Vacancy-mediated Si diffusion in RuAl [Pm-3m] (replacing aluminum, with an aluminum-site vacancy as its partner) was studied in r2SCAN (remark: a structure wasn't relaxed in its final electronic state), where its Bader charge of Si (in the lowest state) equals 0.60 e, its magnetic moment of Si (in the lowest state) equals 0.01 μB, its relaxation volume (in the lowest state) equals -3.0 Å³, its shortest Si-Ru distance (in the lowest state) equals 2.49 Å and its shortest Si-Al distance (in the lowest state) equals 3.00 Å. Within r2SCAN, Mg substituting for Si (MgSi) in low quartz (SiO$_{2}$) (charge -2, atom: Si with 4 O at 1.55 to 1.65 Å, 3.1 Å from the defect) is found to have a Bader charge of Si (ground state) of 3.21 e and a change in the Bader charge of Si (from the perfect crystal) of -0.02 e.